According to PBEsol, monoclinic Y<sub>4</sub>Ni<sub>2</sub>SiGe<sub>3</sub> in Cm has a density of states within about 0.4 eV of the Fermi level of 0.650 states/eV per atom and an energy of mixing from Y2NiSi2 and Y2NiGe2 in the C2/m structure of 6.835 meV/atom. At the r2SCAN+rVV10 level, a neutral Co-on-N antisite in Y2CoNiB2N2 in P-4m2 (32-atom cell) shows a density of states within about 0.4 eV of the Fermi level of 0.331 states/eV per atom.